First-principles data

At the HSE06 hybrid DFT level, interstitial oxygen adjacent to a substitutional aluminum impurity at the silicon site (O(i)–Al(Si)) in β-silicon nitride (remark: the host may rearrange around Al_Si–O_i(-3); the host may rearrange around O_i(-2)) shows a binding energy (positive if they attract) (Al_Si(-1) + O_i(-2) → Al_Si–O_i(-3)) of -0.62 eV.
According to HSE06 hybrid DFT, interstitial hydrogen adjacent to a substitutional sulfur impurity at the oxygen site (H(i)–S(O)) in monoclinic hafnium oxide (P2_1/c, #14) (remark: a level of S_O–H_i may be missing) has a binding energy (positive if they attract) (Fermi level at mid-gap) of 0.37 eV, a binding energy (positive if they attract) (Fermi level at the conduction band's bottom) of 0.25 eV and a binding energy (positive if they attract) (between neutral defects) of 0.46 eV.
At the PBE0 level, a vacancy on the silicon sublattice adjacent to a substitutional arsenic impurity at the silicon site (VSi–AsSi) in low quartz (silica) shows a binding energy (positive if they attract) (As_Si(+1) + v_Si(-1) → As_Si–v_Si(0)) of 2.75 eV.
According to HSE06 hybrid DFT, a substitutional tungsten impurity at the indium site adjacent to a substitutional lithium impurity at the zinc site (WIn–LiZn) in monoclinic InGaZnO4 (IGZO) (P2/m, #10) (alloy in an ordered configuration) (remark: W_In(+3) may not be converged) has a binding energy (positive if they attract) (Fermi level at the valence band's top) of 0.26 eV and a binding energy (positive if they attract) (Fermi level at mid-gap) of 1.04 eV.
At the HSE06 hybrid DFT level, a substitutional sulfur impurity at the carbon site adjacent to a substitutional sulfur impurity at the carbon site (SC–SC) in 4H-silicon carbide (P6_3mc, #186) (remark: S_C–S_C(+4) may not be converged) shows a binding energy (positive if they attract) (Fermi level at the valence band's top) of -1.84 eV and a binding energy (positive if they attract) (Fermi level at mid-gap) of -1.84 eV.
At the r2SCAN meta-GGA level, a substitutional germanium impurity at the gallium site adjacent to a substitutional aluminum impurity at the gallium site (GeGa–AlGa) in monoclinic gallium oxide shows a binding energy (positive if they attract) (Al_Ga(0) + Ge_Ga(+1) → Al_Ga–Ge_Ga(+1)) of 0.02 eV.
At the HSE06 hybrid DFT level, Ge on Si's site next to interstitial Co in diamond cubic Si (Fd-3m) shows a binding energy (positive if they attract) (Ge_Si(0) + Co_i(+1) → Ge_Si–Co_i(+1)) of -0.01 eV.
According to r2SCAN meta-GGA, interstitial hydrogen adjacent to a substitutional aluminum impurity at the magnesium site (H(i)–Al(Mg)) in B1 magnesium oxide has a binding energy (positive if they attract) (Al_Mg(+1) + H_i(+1) → Al_Mg–H_i(+2)) of -0.33 eV and a binding energy (positive if they attract) (Al_Mg(+1) + H_i(-1) → Al_Mg–H_i(0)) of 0.71 eV.
According to HSE06 hybrid DFT, a substitutional phosphorus impurity at the selenium site adjacent to a substitutional niobium impurity at the tungsten site (PSe–NbW) in 2H-tungsten diselenide has a binding energy (positive if they attract) (Fermi level at the valence band's top) of 0.02 eV, a binding energy (positive if they attract) (Fermi level at mid-gap) of -0.65 eV, a binding energy (positive if they attract) (Fermi level at the conduction band's bottom) of -0.65 eV and a binding energy (positive if they attract) (between neutral defects) of 0.02 eV.
At the HSE06 hybrid DFT level, a substitutional chlorine impurity at the oxygen site adjacent to a substitutional calcium impurity at the zirconium site (ClO–CaZr) in monoclinic zirconia (P2_1/c, #14) (remark: the host may rearrange around Ca_Zr–Cl_O(+3); Ca_Zr–Cl_O(+3) may not be converged; the host may rearrange around Ca_Zr(0); the host may rearrange around Cl_O(+3)) shows a binding energy (positive if they attract) (Fermi level at the host's own trapped hole's level) of 0.87 eV.
At the PBE0 level, a vacancy on the nitrogen sublattice adjacent to a substitutional boron impurity at the aluminum site (VN–BAl) in wurtzite aluminum nitride (remark: B_Al–v_N can rearrange into a lower defect) shows a binding energy (positive if they attract) (B_Al(0) + v_N(+3) → B_Al–v_N(+3)) of 2.12 eV, a binding energy (positive if they attract) (B_Al(0) + v_N(+2) → B_Al–v_N(+2)) of 1.58 eV, a binding energy (positive if they attract) (B_Al(0) + v_N(+1) → B_Al–v_N(+1)) of 1.10 eV, a binding energy (positive if they attract) (B_Al(0) + v_N(0) → B_Al–v_N(0)) of 0.69 eV and a binding energy (positive if they attract) (B_Al(0) + v_N(-1) → B_Al–v_N(-1)) of 0.73 eV.
At the PBE0 level, Y on Ca's site next to interstitial H in CaF2 (Fm-3m) (remark: the host may rearrange around Y_Ca–H_i(-2); the host may rearrange around Y_Ca(-1)) shows a binding energy (positive if they attract) (Y_Ca(-1) + H_i(-1) → Y_Ca–H_i(-2)) of -0.07 eV.
At the HSE06 hybrid DFT level, gallium at a substitutional site adjacent to carbon at a substitutional site (GaGe–CGe) in α-germanium shows a binding energy (positive if they attract) (Fermi level at the valence band's top) of 0.33 eV, a binding energy (positive if they attract) (Fermi level at mid-gap) of 0.33 eV, a binding energy (positive if they attract) (Fermi level at the conduction band's bottom) of 0.33 eV and a binding energy (positive if they attract) (between neutral defects) of 0.33 eV.
According to r2SCAN meta-GGA, Li on Ga's site next to interstitial Li in wurtzite GaN (P63mc) has a binding energy (positive if they attract) (Li_Ga(-1) + Li_i(+1) → Li_Ga–Li_i(0)) of 1.22 eV and a binding energy (positive if they attract) (Li_Ga(-2) + Li_i(+1) → Li_Ga–Li_i(-1)) of 1.72 eV.
According to PBE0, a vacancy on the indium sublattice adjacent to a substitutional zirconium impurity at the indium site (VIn–ZrIn) in bixbyite indium oxide (Ia-3, #206) (remark: the host may rearrange around Zr_In–v_In(+1)) has a binding energy (positive if they attract) (Zr_In(+1) + v_In(0) → Zr_In–v_In(+1)) of 0.53 eV.
At the r2SCAN meta-GGA level, a substitutional yttrium impurity at the zirconium site adjacent to a substitutional tungsten impurity at the hafnium site (YZr–WHf) in monoclinic HfZrO4 (HZO) (Pc, #7) (alloy in an ordered configuration) (remark: some electrons of W_Hf–Y_Zr(-4) may be the host's own; some electrons of W_Hf(-3) may be the host's own) shows a binding energy (positive if they attract) (W_Hf(-3) + Y_Zr(-1) → W_Hf–Y_Zr(-4)) of -0.32 eV.
According to HSE06 hybrid DFT, a substitutional sodium impurity at the zinc site adjacent to a substitutional chlorine impurity at the oxygen site (NaZn–ClO) in zincite (zinc oxide) (remark: a level of Na_Zn may be missing) has a binding energy (positive if they attract) (Fermi level at the valence band's top) of 0.68 eV, a binding energy (positive if they attract) (Fermi level at mid-gap) of 0.68 eV, a binding energy (positive if they attract) (Fermi level at the conduction band's bottom) of 0.68 eV and a binding energy (positive if they attract) (between neutral defects) of 3.21 eV.
According to HSE06 hybrid DFT, an oxygen interstitial adjacent to a substitutional gallium impurity at the aluminum site (O(i)–Ga(Al)) in corundum (alumina) (remark: the host may rearrange around Ga_Al–O_i(+2); the host may rearrange around O_i(+2)) has a binding energy (positive if they attract) (Fermi level at the valence band's top) of 0.05 eV.
According to HSE06 hybrid DFT, a vacancy on the gallium sublattice adjacent to a substitutional tellurium impurity at the arsenic site (VGa–TeAs) in CuAu-I ordered InGaAs2 (P-4m2, #115) (alloy in an ordered configuration) (remark: v_Ga can rearrange into a lower defect) has a binding energy (positive if they attract) (Te_As(+1) + v_Ga(-2) → Te_As–v_Ga(-1)) of 1.07 eV and a binding energy (positive if they attract) (Te_As(+1) + v_Ga(-3) → Te_As–v_Ga(-2)) of 1.28 eV.
At the HSE06 hybrid DFT level, a substitutional fluorine impurity at the oxygen site adjacent to a substitutional aluminum impurity at the germanium site (FO–AlGe) in α-quartz germanium dioxide shows a binding energy (positive if they attract) (Al_Ge(0) + F_O(+1) → Al_Ge–F_O(+1)) of 0.64 eV and a binding energy (positive if they attract) (Al_Ge(-1) + F_O(+1) → Al_Ge–F_O(0)) of 1.53 eV.
At the HSE06 hybrid DFT level, a substitutional selenium impurity at the phosphorus site adjacent to a substitutional magnesium impurity at the indium site (SeP–MgIn) in zinc-blende indium phosphide (F-43m, #216) shows a binding energy (positive if they attract) (Fermi level at the valence band's top) of 0.54 eV, a binding energy (positive if they attract) (Fermi level at mid-gap) of 0.54 eV, a binding energy (positive if they attract) (Fermi level at the conduction band's bottom) of 0.54 eV and a binding energy (positive if they attract) (between neutral defects) of 1.89 eV.
According to HSE06 hybrid DFT, Si on Hf's site next to a vacancy of O in HfSiO4 (I41/amd) (remark: some electrons of v_O(-3) may be the host's own) has a binding energy (positive if they attract) (Fermi level at the conduction band's bottom) of -1.36 eV.